Simulation summary

Calculations on MoMn2Al [Fm-3m, No. 225] with AM05 yield a DOS within ~0.2 eV of E_F of 0.817 states/eV per atom, a Fermi-surface average of v_F of 2.449 10⁵ m/s, a spin polarization ratio near the Fermi energy of -65.26 % and a maximum local spin moment of 0.628 Bohr magnetons.

With HSE06 hybrid DFT, we obtain for PdCuZn2 [P4/mmm, No. 123] a formation energy of -0.42 eV per atom.

Calculations on HfVN2 [P-6] with DFT (PBEsol) (remark: without LO-TO splitting) yield a maximum zone-center phonon frequency (no LO-TO splitting) of 655 1/cm.

Calculations on ZrTiNi2Cu2In2 [P-4m2, No. 115] (in the unit cell of ZrTiPd2Cu2In2) with r2SCAN meta-GGA yield a lowest Γ-point phonon frequency excluding acoustic modes (imaginary reported as negative) of 26.67 1/cm.

Calculations on BaZnGa2Al [I-4m2, No. 119] (+2% strain applied along the [001] axis) with r2SCAN meta-GGA yield an average strain perpendicular to the loading direction of -0.619 %.

Calculations on BaSrCd2O2S2 [P3m1, No. 156] with r2SCAN meta-GGA yield a formation energy of -1.91 eV per atom.

Calculations on Ti3Cu2 [I4/mmm, No. 139] (under 4 GPa pressure) with optB88-vdW yield a calculated E_g of 0.00 eV.

Calculations on Mg4SnSe2Te3 [R3m, No. 160] ((0001) plane strained biaxially by -2%) with r2SCAN+rVV10 yield a strain energy per atom of 6.691 meV/atom and an average in-plane stress (σ_xx + σ_yy)/2 (tensile > 0) of -2.212 GPa.

With B3LYP, we obtain for ScInAl2N4 [R-3m, No. 166] ((0001) plane strained biaxially by -3.6%) a calculated minimum direct band gap of 3.717 eV.

With HSE06 hybrid DFT, we obtain for HfNbV2C4 [P2/m, No. 10] a calculated E_g of 0.00 eV.

Calculations on Be5STe4 [R3m, No. 160] ((10-10) plane strained biaxially by -1%) with SevenNet-l3i5 (machine-learned potential) yield a lowest Γ-point phonon frequency excluding acoustic modes (imaginary reported as negative) of 44.92 1/cm.

Calculations on GePtO4 [I41md, No. 109] with DFT (PBEsol) (remark: doubtful) yield a mean clamped-ion dielectric constant of 7.338 and a polarization-averaged long-wavelength refractive index of 2.709.

With DFT (PBEsol), we obtain for Na3AgF3Br [Pm-3m, No. 221] a Hill shear modulus of 17.14 GPa, a polycrystalline Young's modulus (Hill) of 44.76 GPa, a second-order elastic constant C11 of 73.77 GPa, a second-order elastic constant C12 of 20.59 GPa and a second-order elastic constant C44 of 12.69 GPa.

With PBEsol+U, we obtain for Sc3ZnN [P63/m, No. 176] a volume per atom of 17.1 Å³ per atom.

With HSE06 hybrid DFT, we obtain for wurtzite-derived Zn2PN3 (-2% strain applied along the [100] axis) a calculated minimum direct band gap of 4.931 eV.

With PET-MAD-S 1.6 (machine-learned potential), we obtain for KBaHgBi [F-43m, No. 216] a volume per atom of 37.7 Å³ per atom.